Computed values

Q: What does r2SCAN+rVV10 give for V3Tc3MnRu in R-3m?
A: The decomposition energy ΔEd (compound minus competing phases) is 25 meV/atom and the total DOS at the Fermi energy is 0.47 per eV per atom.

Q: What does r2SCAN+rVV10 give for Zn5N3 in R-3m?
A: The net magnetization is 0.00 μ_B/atom.

Q: What does r2SCAN+D4 give for Ga2Sb2Se3 in R3m?
A: The crystallographic density Dx is 5.43 g/cm^3 and the decomposition energy ΔEd (compound minus competing phases) is 184 meV/atom.

Task: estimate the DFT-r2SCAN result for Cu3RuO4 in C2/m.
Answer: crystallographic density Dx 6.26 g/cm^3, decomposition energy ΔEd (compound minus competing phases) 32 meV/atom, cohesive energy per atom 4.47 eV atom⁻¹ and total DOS at the Fermi energy 0.15 per eV per atom

Q: What does derived from the RPA on formation and cohesion (on r2SCAN's orbitals) give for La3Sc2AlO9 in P-1?
A: The formation energy per oxygen atom in the random phase approximation is -6.21 eV.

Q: What does DFT-r2SCAN give for LiCrS2 in P63mc?
A: The transport spin polarization for the optimal current direction is 0.00 %, the largest altermagnetic band splitting is 0.00 eV, the average altermagnetic spin splitting is 0.000 eV and the stabilization energy of the best altermagnetic state over the best non-altermagnetic state is -1.5 meV per magnetic atom.

Q: What does r2SCAN+U give for FeAlO3 in C2/m?
A: The largest site-resolved magnetic moment is 3.99 μ_B, the volume magnetization μ0M is 0.00 T and the magnetic energy difference ΔE = E_other − EFM (lowest-energy other order) is -17.1 meV per magnetic atom.
In the lab, FeAlO3 (orthorhombic, Pna21) shows a saturation moment per atom of 0.08 μB (powder, approximate, spontaneous magnetization per Fe).

Q: What does SCAN give for SiI2F2 in Fmm2?
A: The net magnetization is 0.00 μ_B/atom.

Task: estimate the r2SCAN+U result for CuAlCrO4 in C2/c.
Answer: crystallographic density Dx 5.02 g/cm^3

Q: What does DFT-r2SCAN give for Mn3TiN3 in P4/mmm?
A: The crystallographic density Dx is 5.92 g/cm^3, the decomposition energy ΔEd (compound minus competing phases) is 77 meV/atom and the cohesive energy per atom is 5.00 eV atom⁻¹.

Task: estimate the DFT-PBEsol result for the CdPo(100) surface in Pnnm.
Answer: E_surf 0.15 J/m2

Task: estimate the r2SCAN+DMFT at 600 K with a fixed double counting result for Sc3Co4Pd2In3 in I4/mmm (double counting: fixed, bands: r2scan, kelvin: 600).
Answer: magnetic-ion contribution to the states at the poorer edge of the DMFT gap (0 if there is no gap or a wide band sets it) 0.00 %